transition-state theory on rev-vdW-DF2//r2SCAN+rVV10 (no better than guessing on published processes) gives the initial uptake of MoO2Cl2 after the inhibitor 3-hexyne (100 Pa; a full layer wherever it stays) on amorphous MoO<sub>3</sub> (a proxy for native Mo oxide) versus amorphous HfO<sub>2</sub> at OH coverages of 4.1 and 6.7 nm⁻² respectively (gas-phase precursor at a pressure of 10 Pa) (remark: this method missed its lab check on sticking probabilities; first steps on ideal surfaces, not a film's selectivity; one patch of a glass that a learned potential made; the limits are for a further step that takes 1 s or no time; this approach missed its lab check on selectivity; uptake on oxidised Mo is rough) a lower limit of log10 of the uptake rate on oxidized Mo over that on HfO<sub>2</sub> at 250 °C of -7.1, a lower limit of log10 of the uptake rate on oxidized Mo over that on HfO<sub>2</sub> at 400 °C of -6.4, a lower limit of log10 of the uptake rate on oxidized Mo over that on HfO<sub>2</sub> at 550 °C of -5.6, an upper bound of the log10 uptake-rate ratio of oxidised Mo to HfO<sub>2</sub> at 250 °C of -2.2, an upper bound of the log10 uptake-rate ratio of oxidised Mo to HfO<sub>2</sub> at 400 °C of -2.6 and an upper bound of the log10 uptake-rate ratio of oxidised Mo to HfO<sub>2</sub> at 550 °C of -2.5.